the Zn(OH)(H2O)2-OIn(OH)2(H2O) + HF2⁻ reaction in water (Zn-O cleavage, cluster model of In, Ga, Zn or Sn oxide, e.g. IGZO, ITO) (3 further explicit waters, etchant at 1 mol/L, a path on which the metal first binds the new group) was studied in PBE0-D3(BJ)/SMD//B3LYP-D4 (remark: this method missed its lab check; includes the metal's uptake of water; the metal may hold too few waters; forms with a further bridge, which can be much lower, were left out), where its free energy of the pre-reaction complex with respect to the isolated reactants at 25 °C equals -17.7 kJ mol⁻¹, its ΔG_TS1 relative to the sum of the isolated reactants (Zn–F bond making, T = 25 °C) equals 9.4 kJ mol⁻¹, its free energy of intermediate 1 (bond not yet cleaved, new ligand other than water bound to the metal) at 25 °C with respect to the separated reactants equals -34.4 kJ mol⁻¹, its ΔG of TS2 vs. separated reactants (Zn–F formation, 25 °C) equals -13.3 kJ mol⁻¹, its Gibbs free energy of the second intermediate (bond intact, new non-water ligand on the metal) relative to the separated reactants at 25 °C equals -26.6 kJ mol⁻¹ and its free energy at 25 °C of the third activated complex (cleavage of the Zn-O bond) with the separated reactants taken as zero equals 5.7 kJ mol⁻¹.

Within PBEsol, HfO2:Yb (Pca2₁, 12.5% cation-site substitution, 3.12% of O sites vacant for charge balance) (stress-free, one quasi-random Hf28Yb4O62 cell, lowest unconstrained path found for polarization reversal in 32 formula units) (remark: not checked against measurements) is found to have a ferroelectric switching barrier of 31.8 meV per formula unit.

Within HSE06 ΔSCF on r2SCAN+rVV10 geometries, a Ga atom (in C2H6Ga; bonded to 2 C, and to 2 O of the surface) of reacted GaMe3 (split into C2H6Ga (on O) and CH3 (on Ga)) on amorphous InGaZnO4 surface at a coverage of 6.9 OH per nm² (coverage 0.86 per nm²) (remark: not checked against measurements; one small patch, and a learned potential made the glass; the surface is metastable, as it has a lower form; other products may be lower) is found to have a Ga 2p3/2 binding energy minus that of Ga bonded to 3 C in gaseous trimethylgallium of -1.34 eV.

Within r2SCAN+rVV10, perovskite SrTiO3 with 1 La for Sr and 1 Al for Ti in 4 formula units (lowest arrangement found, stress-free, space group P2) (remark: not checked against measurements) is found to have a calculated energy gap of 2.36 eV.

wurtzite Zn0.67Mg0.33O with Li on 8.33% of the cation sites and compensating vacancies on 4.17% of the O sites (stress-free, one quasi-random Zn28Mg16Li4O46 cell) was studied in r2SCAN (remark: not checked against measurements), where its electromechanical coupling factor kt² equals 14.1 %.

An O atom (bonded to 2 In and 2 Zn; 2.24 Å from the defect) at an O vacancy (charge +2; the missing O was bonded to 1 In and 4 Zn; nearest metals Zn at 2.0 Å, Zn at 2.0 Å, In at 2.3 Å, Zn at 2.8 Å and Zn at 2.9 Å) in non-crystalline In-Zn oxide of metal composition In:Zn = 1:3 was studied in r2SCAN (remark: not checked against measurements; a learned potential made the glass; without the cell's charged background, about 0.2 eV higher per unit of positive charge; with the core hole its sign may differ), where its initial-state O 1s core-level shift (CLS) from the mean O binding energy in the defect-free film equals 0.56 eV and its change in the atom's initial-state O 1s binding energy on introducing the defect equals 0.23 eV.

A N antisite on the O site in Si2N2O (space group Cmc2_1, #36) (charge +1, spin 1, about Cs symmetry, nucleus: O with 2 Si at 1.62 to 1.63 Å, 5.18 Å from the atom with the most spin, mean of 2 alike) was studied in r2SCAN on HSE06 geometries (remark: HSE06, which gave the structure, may spread the hole too far; in a test radical the isotropic part was over 25% off the all-electron value), where its isotropic hyperfine interaction with the oxygen-17 nucleus equals -1.97 MHz and its oxygen-17 anisotropic hyperfine constant b, defined by A∥ = a + 2b equals -0.47 MHz.

Ta(N(CH3)2)5/TaSi2(10-12) (Si-terminated) was studied in RPBE//rev-vdW-DF2 (remark: the same calculation in rev-vdW-DF2 missed its lab check), where its adsorption energy E_ads (negative = bound) equals 0.63 eV and its reaction energy to form it from solid tantalum and gaseous CH4, NH3 and H2 equals 12.06 eV.

Within PBEsol on r2SCAN+rVV10 geometries, an unsupported 6-cation-layer (001) slab cleaved from ferroelectric o-Hf0.5Zr0.5O2 (Pca21) (polar axis c, Hf and Zr in alternate planes, in-plane lattice relaxed, with areas as cut, bare, faces named by its polarization as cut) (remark: not checked against measurements) is found to have an energy of the parent bulk crystal relative to the bulk monoclinic (P21/c) phase of 55.8 meV per cation.

Within r2SCAN+rVV10, CoCp(CO)2 adsorbed on bare Co(0001) (coverage 1.19 per nm², intact) is found to have a Bader charge on the adsorbate (net, positive for electron loss) of -1.07 e, a ΔΦ of -0.94 eV and a magnitude of the net Hirshfeld spin moment on the adsorbate of 0.05 μ_B.

the reaction CH3NC(CH3)NC* → CH2NC(CH3)NC* + H* on Ir(111) was studied in rev-vdW-DF2, where its C-H bond length in the transition state (breaking bond) equals 1.47 angstrom, its TS imaginary mode frequency with a frozen slab (absolute value) equals 737 1/cm, its q_Bader(ads) at the TS equals -0.40 e and its zero-point vibrational energy correction to the forward reaction barrier equals -0.14 eV.

CF3COOH adsorbed on W(110)-(2×1)-O with 0.5 ML O in threefold hollows (coverage 0.88 per nm², intact) was studied in r2SCAN+rVV10 (remark: not checked against measurements), where its adsorption energy (negative if bound) equals -1.52 eV.

Within CCSD(T)//ωB97X-D3(BJ), dissociative electron ionisation of isolated ScCl3(OH2) (products: ScCl3, H2O⁺, 2 e⁻) (remark: not checked against measurements) is found to have a reaction threshold energy from thermochemistry at 0 K of 13.85 eV.

Within transition-state theory on rev-vdW-DF2//r2SCAN+rVV10, the reaction Hf(NMe2)4 → C8H23HfN4* + H* (by C-H scission; Hf(NMe2)4 = tetrakis(dimethylamido)hafnium) at a full inhibitor layer of 1-hexyne (bound by BuCCH → C6H9* + ½ H2; 6.1 per nm²) on Cu (111), bare (1.48 nm² cell, gas at 10 Pa) (remark: not checked against measurements; a surface atom is drawn up, over an unknown barrier; from a constrained structure, not a true saddle; the final products' energy is unknown; with estimated vibrations) is found to have a log10 of the site-normalised net rate (s⁻¹) at 150 °C, parallel reactions not considered of -57.6, a log10 of the site-normalised net rate (s⁻¹) at 250 °C, parallel reactions not considered of -47.6 and a log10 of the site-normalised net rate (s⁻¹) at 350 °C, parallel reactions not considered of -40.8.

gaseous Co(SiH3)(CO)3⁺ (doublet, cation of: tricarbonyl(silyl)cobalt) was studied in ωB97X-D3(BJ), where its maximum C-Co-Si angle equals 176 degrees.

gaseous Se(OH) was studied in ωB97M-V//PBE0-D3(BJ), where its ground-state 2S+1 equals 2.

One H2O molecule in hydrogenated amorphous carbon (a-C:H, 36 at.% H, C96H54 cell) (at one cell's lowest site, centred 2.55 Å from the nearest atom of the undisturbed glass, closest contact H to H 2.18 Å) was studied in r2SCAN+rVV10 (remark: not checked against measurements; the glass is a bond-switching model; for the intact gas, which may also react with the glass), where its incorporation energy E_inc (free-gas reference, negative means bound) equals -0.59 eV and its ZPE correction to the solution energy equals 0.07 eV.

the reaction RuCp2* + H* → Ru(Cp)* + CpH* on Ru(0001) precovered with 10.1 H per nm² (1.59 nm² cell) was studied in harmonic transition-state theory on rev-vdW-DF2 (remark: this method missed its lab check on clean surfaces' barriers; the search may have missed a lower arrangement of the layer; the path may rise further; only an estimate, as no saddle converged; may be too fast, as any rise to the separated fragments isn't counted), where its log10 of the site-normalized forward rate constant in s⁻¹ at unit coverages, 200 °C equals -5.8, its log10 of the site-normalized forward rate constant in s⁻¹ at unit coverages, 300 °C equals -2.4 and its log10 of the site-normalized forward rate constant in s⁻¹ at unit coverages, 400 °C equals -0.1.

A P substitutional on Si in β-Si3N4 (charge +1, atom: Si with 4 N at 1.72 to 1.79 Å, 2.9 Å from the defect) was studied in PBEsol ΔSCF on r2SCAN geometries (remark: such values missed their lab check; the frozen core may make Si's shifts 10 to 20% too large), where its Si 2p core-level shift relative to the perfect crystal equals 0.69 eV.

Within r2SCAN, P-for-Ru substitution at the Σ5 (310)[001] symmetric tilt grain boundary in RuAl of CsCl type (substituting for Ru on the boundary plane, one solute atom per 0.84 nm²) (remark: not checked against measurements; the solute relaxes over 1 Å off that site) is found to have an E_seg vs. substitutional solute in bulk RuAl (E_seg < 0: segregation favored) of -0.86 eV.

The reaction [C4H9S]* + Ru(tmm)(CO)3 → [C4H9S]Ru(tmm)(CO)2* + CO (Ru(tmm)(CO)3 = tricarbonyl(trimethylenemethane)ruthenium) at a full inhibitor layer of butanethiol (bound by BuSH → C4H9S* + ½ H2; 5.6 per nm²), less one molecule per cell, on clean (100)-oriented TiN surface (1.78 nm² cell, gas at 10 Pa) was studied in transition-state theory on optB88-vdW//r2SCAN+rVV10 (remark: not checked against measurements; from a constrained structure, not a true saddle; the final products' energy is unknown; the reference layer relaxed to a lower form; with estimated vibrations), where its log10 of the site-normalised net rate (s⁻¹) at 150 °C, parallel reactions not considered equals -34.4, its log10 of the site-normalised net rate (s⁻¹) at 250 °C, parallel reactions not considered equals -28.3 and its log10 of the site-normalised net rate (s⁻¹) at 350 °C, parallel reactions not considered equals -24.1.

The reaction Al* + 3 F* + SiH4(g) → Al vacancy + AlHF2(g) + SiH3F(g) at a top Al atom (originally bonded to 4 F and 2 O) on amorphous AlOF (in a rebuilt form of the surface, 1.39 nm² cell) was studied in ωB97M-V//r2SCAN+rVV10 (remark: r2SCAN+rVV10 missed its lab check on which materials etch; one site of one small amorphous model), where its overall reaction energy per atom removed equals 5.80 eV.

the reaction C6H6* + O* → cyclo[CCHCHCHCHCH]* + OH* on Mo(111) was studied in harmonic transition-state theory on r2SCAN+rVV10//rev-vdW-DF2 (remark: the same calculation in rev-vdW-DF2 missed its lab check on barriers), where its log10 of the site-normalized forward rate constant in s⁻¹ at unit coverages, 200 °C equals 0.2, its log10 of the site-normalized forward rate constant in s⁻¹ at unit coverages, 300 °C equals 2.4, its log10 of the site-normalized forward rate constant in s⁻¹ at unit coverages, 400 °C equals 3.9 and its log10(k_rev/s⁻¹) at 300 °C, per site at unit coverages equals 7.3.

Within ωB97M-V//ωB97X-D3(BJ), the gas-phase dissociation SnH2Me2 → SnH2Me + CH3 (remark: not checked against measurements) is found to have a D_0 of 2.95 eV.